Computed values

Task: estimate the r²SCAN+rVV10 result for ordered SrZr0.5Ti0.5O3 (space group P4/mmm, #123).
Answer: theoretical smallest direct gap 2.555 eV

Task: estimate the GW (G0W0@PBE) result for anatase TiO2 (space group I41/amd).
Answer: theoretical band gap Eg 3.58 eV
In the lab, TiO2 (I41/amd) shows a band gap of 3.21 eV (anatase).